Computed values

optB86b-vdW predicts that SnGe3 (P3m1) has a density of states within about 0.4 eV of the Fermi energy of 0.123 states/eV per atom.